Computed values

PBEsol gives LiSbSe2 in I41/amd (+0.75% biaxial strain in the (100) plane) a V/N of 22.7 Å3/atom.